Calculated properties

crystal; space group; system; method; average nearest-neighbor distance [angstrom]; height difference between the highest and lowest nuclei in the film [angstrom]; shortest interatomic distance d_min [angstrom]
Co(001) surface; Fm-3m, cubic; 15.6 Å thick; DFT-PBEsol; 2.425; 13.76; 2.401